DFT results

We ran HSE on C on O's site with added H near the interface of amorphous SiO2 on amorphous InGaZnO4 (1.2 Å into the amorphous SiO2 from interface 1) (remark: one site in one model; not checked against measurements) and found that its binding energy with respect to atomic H (positive = exothermic binding), q = 0 → 0 is 4.11 eV and its binding energy with respect to atomic H (positive = exothermic binding), q = -1 → -1 is 4.58 eV.